[DFT (PBEsol)] 4H-SiC, Gd-on-C substitution (Gd_C), 4H polytype, C k site, charge state +2, 1 unpaired electron, Gd relaxed off-site (remark: from a small supercell, whose images affect the defect strongly; rough, as its distortion may be an artifact of one k-point): distance r(Gd–C) to the 2nd nearest of the C atoms adjacent to Gd or to its site before relaxation = 2.50 Å, Gd–C bond-stretching force constant k (2nd closest C among the neighbours of Gd and of its original site) = 4.8 eV/Å², distance r(Gd–Si) to the 3rd nearest of the Si atoms adjacent to Gd or to its site before relaxation = 2.65 Å, k_stretch(Gd–Si) for the 3rd closest Si to Gd among those adjacent to it or to its initial site = 8.8 eV/Å², gadolinium–silicon separation for the 4th closest Si in the combined coordination environment of Gd and its unrelaxed site = 2.71 Å, stretching constant k(Gd–Si) for the 4th nearest Si among atoms neighboring Gd or its starting site = 7.4 eV/Å²